DFT results

r²SCAN+D3(BJ) predicts that C6H8O4 (#1) (at p = 3 GPa) (remark: doubtful: the cell's symmetry or starting geometry may have kept it from a lower structure) has a harmonic average of the effective mass of holes over crystal directions of 4.104 mₑ.
r²SCAN+D3(BJ) gives C5H4F2OS2 (#15) (+0.5% isotropic strain within the (100) plane) (remark: doubtful) a harmonic average of the effective mass of holes over crystal directions of 3.716 mₑ.
r²SCAN predicts that MgLi2SiS4 (#121) has a harmonic average of the effective mass of holes over crystal directions of 1.502 mₑ, a polycrystalline shear modulus in the Voigt-Reuss-Hill approximation of 21.26 GPa, a modulus of elasticity (Hill average) of 55.34 GPa, an elastic stiffness coefficient c11 of 71.14 GPa and an elastic stiffness coefficient c12 of 44.92 GPa.
rev-vdW-DF2 gives Se3Te2 (Cc) (+3.6% biaxial strain in the (001) plane) a harmonic average of the effective mass of holes over crystal directions of 0.798 mₑ and a mean in-plane stress σ∥ (positive = tensile) of 0.331 GPa.
MGGAC predicts that urea (CH4N2O) (#113) (at p = 2 GPa) has a harmonic average of the effective mass of holes over crystal directions of 5.224 mₑ.
r²SCAN predicts that I3F (#36) has a harmonic average of the effective mass of holes over crystal directions of 2.506 mₑ.
GGA-PBEsol predicts that Sr2LaTaO6 (#12) (biaxially strained by -3% in the (001) plane, cell otherwise fixed) has a harmonic average of the effective mass of holes over crystal directions of 3.112 mₑ, an E_strain of 25.71 meV atom⁻¹ and a mean in-plane stress σ∥ (positive = tensile) of -9.374 GPa.
GGA-PBEsol predicts that K2SnAs2 (#72) (-0.8% axial strain in the [010] direction) has a harmonic average of the effective mass of holes over crystal directions of 1.213 mₑ, an E_strain of 0.166 meV atom⁻¹ and a uniaxial normal stress (compression negative) of -0.190 GPa.